## free film of α-PbO2-type (Pbcn) GeO2, in H2O at Δμ = -1.0 eV (reference: free H2O molecule at 0 K), bulk-plus-surface energy model only
LDA on r2SCAN+rVV10 geometries results
remark: the same calculation in r2SCAN+rVV10 missed its lab check; rough under about 2 nm
thickness below which it is more stable than the rutile (P42/mnm) phase (at that phase's density): 0.65 nm